We ran DFT (r2SCAN) on a Zn atom (bonded to 4 O; 3.45 Å from the defect) at an O vacancy (charge +2; the missing O was bonded to 2 In and 2 Zn; nearest metals Zn at 2.1 Å, In at 2.4 Å, In at 2.5 Å, Zn at 2.5 Å and In at 3.2 Å) in amorphous In-Ga-Zn oxide (In:Ga:Zn = 3:1:2) (remark: not checked against measurements; a learned potential made the glass; without the cell's charged background, about 0.2 eV higher per unit of positive charge; with the core hole its sign may differ) and found that its Zn 1s binding energy shift in the initial-state approximation, relative to the Zn mean in the pristine film is 0.25 eV and its initial-state Zn 1s core-level shift (CLS) from the same atom's binding energy in the pristine structure is 0.13 eV.

When a Zn atom (bonded to 3 O; to 4 O without the defect; 1.60 Å from the defect) at an O vacancy holding one H (charge -1; as H on metal; the missing O was bonded to 1 In, 2 Ga and 1 Zn; nearest metals Zn at 1.6 Å, In at 2.0 Å, Ga at 2.3 Å, In at 3.2 Å and Ga at 3.4 Å) in InGaZnO4 in a low-density amorphous state at 5.24 g/cm³ is calculated with DFT (r2SCAN) (remark: not checked against measurements; a learned potential made the glass; it may ionize in a larger cell; metals trap two of the electrons, and in HSE06 such forms are almost never as stable as charge +1; without the cell's charged background, about 0.2 eV higher per unit of positive charge; with the core hole its sign may differ), the Zn 1s binding energy shift in the initial-state approximation, relative to the Zn mean in the pristine film is 0.37 eV and the initial-state Zn 1s core-level shift (CLS) from the same atom's binding energy in the pristine structure is 0.76 eV.

We ran DFT (r2SCAN) on a Zn atom (bonded to 4 O; 2.78 Å from the defect) at interstitial H (charge -1; as H on metal; nearest metals Zn at 1.6 Å, Zn at 1.7 Å, Zn at 2.2 Å, Zn at 2.8 Å and Zn at 3.2 Å) in a-GaZnO (Ga:Zn = 1:5) (remark: not checked against measurements; a learned potential made the glass; usually not the lowest form at this charge; includes a lasting rearrangement of the glass; without the cell's charged background, about 0.2 eV higher per unit of positive charge; with the core hole its sign may differ) and found that its Zn 1s binding energy shift in the initial-state approximation, relative to the Zn mean in the pristine film is -0.21 eV and its initial-state Zn 1s core-level shift (CLS) from the same atom's binding energy in the pristine structure is -0.48 eV.

When a Zn atom (bonded to 4 O; 2.44 Å from the defect) at interstitial H (charge +1; as a hydroxyl; nearest metals Zn at 2.3 Å, Zn at 2.4 Å, Zn at 2.4 Å, In at 2.5 Å and Ga at 3.0 Å) in non-crystalline In–Ga–Zn oxide with [In]:[Ga]:[Zn] = 4:2:3 is calculated with DFT (r2SCAN) (remark: not checked against measurements; a learned potential made the glass; without the cell's charged background, about 0.2 eV higher per unit of positive charge; with the core hole its sign may differ), the Zn 1s binding energy shift in the initial-state approximation, relative to the Zn mean in the pristine film is 0.44 eV and the initial-state Zn 1s core-level shift (CLS) from the same atom's binding energy in the pristine structure is 0.16 eV.

We ran DFT (r2SCAN) on a Zn atom (neighbours O at 1.98, 2.07, 2.08 and 2.15 Å; H at 1.75 Å; nearest metal In at 2.97 Å; 1.75 Å from the defect) at an O vacancy holding two H (charge 0; as two H on metals; the missing O was bonded to 2 In and 1 Ga; nearest metals Ga at 1.8 Å, In at 2.1 Å, Zn at 3.0 Å, In at 3.2 Å and Zn at 3.4 Å) in amorphous In-Ga-Zn oxide (In:Ga:Zn = 5:1:6) (remark: not checked against measurements; a learned potential made the glass; includes a lasting rearrangement of the glass; with the core hole its sign may differ) and found that its Zn 1s binding energy shift in the initial-state approximation, relative to the Zn mean in the pristine film is 0.17 eV and its initial-state Zn 1s core-level shift (CLS) from the same atom's binding energy in the pristine structure is -0.06 eV.

When a Zn atom (bonded to 4 O; 2.24 Å from the defect) at interstitial H (charge +1; as a hydroxyl; nearest metals Zn at 2.2 Å, Zn at 2.4 Å, Zn at 2.5 Å, In at 2.6 Å and In at 2.7 Å) in a-InZnO (In:Zn = 1:1) is calculated with DFT (r2SCAN) (remark: not checked against measurements; a learned potential made the glass; includes a lasting rearrangement of the glass; without the cell's charged background, about 0.2 eV higher per unit of positive charge; with the core hole its sign may differ), the Zn 1s binding energy shift in the initial-state approximation, relative to the Zn mean in the pristine film is 0.10 eV and the initial-state Zn 1s core-level shift (CLS) from the same atom's binding energy in the pristine structure is 0.11 eV.

When a Zn atom (neighbours O at 1.95, 2.00 and 2.01 Å; H at 1.65 Å; nearest metal Zn at 3.02 Å; 1.65 Å from the defect) at an O vacancy holding one H (charge -1; as H on metal; the missing O was bonded to 1 In, 1 Ga and 2 Zn; nearest metals In at 1.8 Å, Zn at 2.0 Å, Zn at 2.3 Å, Ga at 2.7 Å and Ga at 3.5 Å) in non-crystalline In–Ga–Zn oxide with [In]:[Ga]:[Zn] = 2:1:1 is calculated with DFT (r2SCAN) (remark: not checked against measurements; a learned potential made the glass; it may ionize in a larger cell; metals trap two of the electrons, and in HSE06 such forms are almost never as stable as charge +1; without the cell's charged background, about 0.2 eV higher per unit of positive charge; with the core hole its sign may differ), the Zn 1s binding energy shift in the initial-state approximation, relative to the Zn mean in the pristine film is 0.57 eV and the initial-state Zn 1s core-level shift (CLS) from the same atom's binding energy in the pristine structure is 0.51 eV.

We ran DFT (r2SCAN) on a Zn atom (bonded to 4 O; 2.50 Å from the defect) at interstitial H (charge -1; as a hydroxyl; nearest metals Zn at 2.5 Å, In at 2.7 Å, Zn at 2.7 Å, In at 3.0 Å and Ga at 3.1 Å) in non-crystalline In–Ga–Zn oxide with [In]:[Ga]:[Zn] = 2:2:1 (remark: not checked against measurements; a learned potential made the glass; metals trap two of the electrons, and in HSE06 such forms are almost never as stable as charge +1; without the cell's charged background, about 0.2 eV higher per unit of positive charge; with the core hole its sign may differ) and found that its Zn 1s binding energy shift in the initial-state approximation, relative to the Zn mean in the pristine film is -0.10 eV and its initial-state Zn 1s core-level shift (CLS) from the same atom's binding energy in the pristine structure is 0.47 eV.

When a Zn atom (bonded to 4 O; 2.11 Å from the defect) at an O vacancy (charge +2; the missing O was bonded to 1 In, 1 Ga and 2 Zn; nearest metals Zn at 2.1 Å, Zn at 2.2 Å, In at 2.4 Å, Ga at 2.5 Å and In at 3.0 Å) in non-crystalline In–Ga–Zn oxide with [In]:[Ga]:[Zn] = 2:1:3 is calculated with DFT (r2SCAN) (remark: not checked against measurements; a learned potential made the glass; without the cell's charged background, about 0.2 eV higher per unit of positive charge; with the core hole its sign may differ), the Zn 1s binding energy shift in the initial-state approximation, relative to the Zn mean in the pristine film is 0.33 eV and the initial-state Zn 1s core-level shift (CLS) from the same atom's binding energy in the pristine structure is 0.39 eV.

We ran DFT (r2SCAN) on a Zn atom (bonded to 3 O; to 4 O without the defect; 3.97 Å from the defect) at an O vacancy holding one H (charge +1; as H on metal; the missing O was bonded to 3 Ga; nearest metals Ga at 1.7 Å, Ga at 1.8 Å, Ga at 2.2 Å, Ga at 3.5 Å and Ga at 3.5 Å) in amorphous Ga-Zn oxide (Ga:Zn = 5:1) (remark: not checked against measurements; a learned potential made the glass; without the cell's charged background, about 0.2 eV higher per unit of positive charge; with the core hole its sign may differ) and found that its Zn 1s binding energy shift in the initial-state approximation, relative to the Zn mean in the pristine film is 0.41 eV and its initial-state Zn 1s core-level shift (CLS) from the same atom's binding energy in the pristine structure is 0.47 eV.

We ran DFT (r2SCAN) on a Zn atom (bonded to 4 O; 2.80 Å from the defect) at interstitial H (charge -1; as H on metal; nearest metals In at 1.8 Å, Ga at 2.0 Å, Ga at 2.6 Å, Zn at 2.8 Å and In at 3.4 Å) in amorphous In-Ga-Zn oxide (In:Ga:Zn = 5:1:3) (remark: not checked against measurements; a learned potential made the glass; usually not the lowest form at this charge; without the cell's charged background, about 0.2 eV higher per unit of positive charge; with the core hole its sign may differ) and found that its Zn 1s binding energy shift in the initial-state approximation, relative to the Zn mean in the pristine film is 0.22 eV and its initial-state Zn 1s core-level shift (CLS) from the same atom's binding energy in the pristine structure is -0.08 eV.

We ran DFT (r2SCAN) on a Zn atom (neighbours O at 2.02, 2.08, 2.19 and 2.40 Å; H at 1.58 Å; nearest metal Zn at 2.81 Å; 1.58 Å from the defect) at interstitial H (charge -1; as H on metal; nearest metals Zn at 1.6 Å, Ga at 2.2 Å, Zn at 2.7 Å, Ga at 2.9 Å and In at 3.0 Å) in non-crystalline In–Ga–Zn oxide with [In]:[Ga]:[Zn] = 1:3:2 (remark: not checked against measurements; a learned potential made the glass; usually not the lowest form at this charge; without the cell's charged background, about 0.2 eV higher per unit of positive charge; with the core hole its sign may differ) and found that its Zn 1s binding energy shift in the initial-state approximation, relative to the Zn mean in the pristine film is 0.15 eV and its initial-state Zn 1s core-level shift (CLS) from the same atom's binding energy in the pristine structure is -0.09 eV.

When a Zn atom (bonded to 4 O; 2.44 Å from the defect) at interstitial H (charge -1; as a hydroxyl; nearest metals Ga at 2.3 Å, Zn at 2.3 Å, Zn at 2.4 Å, Zn at 2.6 Å and Zn at 2.7 Å) in amorphous Ga-Zn oxide (Ga:Zn = 1:2) is calculated with DFT (r2SCAN) (remark: not checked against measurements; a learned potential made the glass; metals trap two of the electrons, and in HSE06 such forms are almost never as stable as charge +1; includes a lasting rearrangement of the glass; without the cell's charged background, about 0.2 eV higher per unit of positive charge; with the core hole its sign may differ), the Zn 1s binding energy shift in the initial-state approximation, relative to the Zn mean in the pristine film is -0.22 eV and the initial-state Zn 1s core-level shift (CLS) from the same atom's binding energy in the pristine structure is -0.45 eV.

When a Zn atom (bonded to 4 O; 3.17 Å from the defect) at interstitial H (charge -1; as H on metal; nearest metals Zn at 1.6 Å, Zn at 1.6 Å, In at 2.7 Å, Zn at 3.1 Å and Zn at 3.2 Å) in non-crystalline In–Ga–Zn oxide with [In]:[Ga]:[Zn] = 1:3:6 is calculated with DFT (r2SCAN) (remark: not checked against measurements; a learned potential made the glass; usually not the lowest form at this charge; includes a lasting rearrangement of the glass; without the cell's charged background, about 0.2 eV higher per unit of positive charge; with the core hole its sign may differ), the Zn 1s binding energy shift in the initial-state approximation, relative to the Zn mean in the pristine film is -0.24 eV and the initial-state Zn 1s core-level shift (CLS) from the same atom's binding energy in the pristine structure is -0.23 eV.

We ran DFT (r2SCAN) on a Zn atom (bonded to 4 O; 3.50 Å from the defect) at an O vacancy holding one H (charge -1; as H on metal; the missing O was bonded to 1 In and 2 Zn; nearest metals Zn at 1.9 Å, Zn at 1.9 Å, In at 2.5 Å, Zn at 3.0 Å and Ga at 3.1 Å) in amorphous In-Ga-Zn oxide (In:Ga:Zn = 1:1:4) (remark: not checked against measurements; a learned potential made the glass; metals trap two of the electrons, and in HSE06 such forms are almost never as stable as charge +1; includes a lasting rearrangement of the glass; without the cell's charged background, about 0.2 eV higher per unit of positive charge; with the core hole its sign may differ) and found that its Zn 1s binding energy shift in the initial-state approximation, relative to the Zn mean in the pristine film is 0.22 eV and its initial-state Zn 1s core-level shift (CLS) from the same atom's binding energy in the pristine structure is 0.04 eV.

We ran DFT (r2SCAN) on a Zn atom (bonded to 4 O; 2.35 Å from the defect) at an O vacancy holding one H (charge -1; as H on metal; the missing O was bonded to 1 In, 1 Ga and 2 Zn; nearest metals In at 1.7 Å, In at 2.1 Å, Zn at 2.2 Å, Ga at 2.7 Å and Zn at 3.2 Å) in non-crystalline In–Ga–Zn oxide with [In]:[Ga]:[Zn] = 1:1:2 (remark: not checked against measurements; a learned potential made the glass; metals trap two of the electrons, and in HSE06 such forms are almost never as stable as charge +1; includes a lasting rearrangement of the glass; without the cell's charged background, about 0.2 eV higher per unit of positive charge; with the core hole its sign may differ) and found that its Zn 1s binding energy shift in the initial-state approximation, relative to the Zn mean in the pristine film is 0.09 eV and its initial-state Zn 1s core-level shift (CLS) from the same atom's binding energy in the pristine structure is 0.29 eV.